Computed values

[rev-vdW-DF2] substitutional Pd on the Se site in freestanding 2H-WSe2 monolayer (remark: a lower bound, as the guest's own compounds aren't counted; not checked against measurements): formation energy of the neutral defect under W-rich conditions, with μ_Pd referenced to fcc Pd = 1.68 eV, formation energy of the neutral defect under Se-rich conditions, with μ_Pd referenced to fcc Pd = 2.42 eV
[r²SCAN+rVV10] Sn on B's site in free-standing monolayer h-BN (remark: depends on the cell's size; not checked against measurements): formation energy when neutral (from α-Sn and α-B) = 5.91 eV
[r²SCAN+rVV10] W adatom on a freestanding 2H-MoS2 monolayer (remark: the same atoms are lower as another defect; not checked against measurements): neutral defect formation energy referenced to bcc W = 5.91 eV
[HSE06] vacancy of S beside a vacancy of S across the layer in free-standing monolayer 2H-WS2 (remark: not checked against measurements): ΔH_f for q = 0 with α-S as the reservoir = 5.94 eV, neutral defect formation energy (W-rich) = 3.20 eV, neutral defect formation energy (S-rich) = 5.94 eV
[r²SCAN+rVV10] substitutional Fe on the Mo site in freestanding 2H-MoTe2 monolayer (remark: not checked against measurements): ΔH_f of the neutral defect from bcc Fe and bcc Mo = 1.92 eV
[r²SCAN+rVV10] an adatom of Li on free-standing monolayer 1T-SnS2 (remark: depends on the cell's size; not checked against measurements): neutral defect formation energy referenced to bcc Li = -1.24 eV
[r²SCAN+rVV10] As on Se's site in free-standing monolayer 2H-MoSe2 (remark: not checked against measurements): charge-neutral formation energy, solid As and solid Se references = 1.76 eV
[HSE06] an adatom of Cl on free-standing monolayer 1T-HfSe2 (remark: depends on the cell's size; not checked against measurements): zero-charge defect formation energy, Cl2 gas reservoir = 0.43 eV
[r²SCAN+rVV10] Y-for-Se substitution in a freestanding 1T-phase PtSe2 monolayer (remark: depends on the cell's size; the same atoms are lower as another defect; not checked against measurements): formation energy when neutral (from hcp Y and solid Se) = -0.35 eV